Computed values

wurtzite AlN, potassium substitutional on aluminum, q = -2, w/o free-carrier scattering, directional avg.
functional: r2SCAN + T-matrix and Boltzmann transport
remark: this method missed its lab check on dopants that give free carriers; the defect's scattering is probably a little low
critical defect concentration for a 10% drop in κL at 300 K: 2.5e+18 cm^-3
critical defect concentration for a 50% drop in κL at 300 K: 4.4e+19 cm^-3

4H-SiC, zirconium substitutional on silicon, 4H polytype, Si(k) site, charge state 0, orientation-averaged
functional: HSE06 (partly with r2SCAN force constants) + T-matrix and Boltzmann transport
remark: the same calculation in r2SCAN missed its lab check; from a small supercell, whose images affect the defect strongly
critical defect concentration for a 10% drop in κL at 300 K: 1.1e+18 cm^-3
critical defect concentration for a 50% drop in κL at 300 K: 4e+19 cm^-3